Computed values

Compound	Space group	Case	Theory	Remark	Result
CSi$_{7}$	P-4m2	uniaxially strained by -1.5% along [110]	PBEsol	-	volume 17 Å³/atom
Au6InAl	P4/mmm	-	r²SCAN+SOC	-	density of states within about 0.2 eV of the Fermi level 0.303 states/eV per atom
Al$_{3}$Cr	I4/mmm	uniaxially strained by +1% along [001]	HSE06	not the ground state	calculated band gap 0.0 eV
Al$_{3}$CuTi$_{2}$W$_{10}$	Fmm2	+4.5% (001) biaxial strain	HISS	-	density of states within about 0.4 eV of the Fermi level 0.544 states/eV per atom
AuPdSb$_{2}$	P-3m1	at a pressure of 1 GPa	r2SCAN	-	lattice constant a 4.272 Å; lattice constant c 5.566 Å; density 10.32 g/cm³; mean distance to the nearest neighbour 2.768 Å; shortest distance from Sb to its first shell of neighbours 2.762 Å; longest distance from Sb to its first shell of neighbours 2.907 Å
Pb$_{4}$Se$_{4}$TeZn	P3m1	-	PET-OMAD-S (machine-learned potential)	-	formation energy -0.5 eV/atom
GeW4Se10	P-3m1	on the lattice of HfW4Se10	r²SCAN+rVV10	-	mean distance to the nearest neighbour 2.549 Å; mean distance from the Ge site to its 6 nearest neighbours 2.505 Å
bismite (bismuth sesquioxide)	-	uniaxially strained by +1% along [100]	r2SCAN	-	hole mass (harmonic mean over directions) 1.177 m_e; energy relative to the unstrained cell 0.307 meV/atom; uniaxial stress, positive in tension 0.637 GPa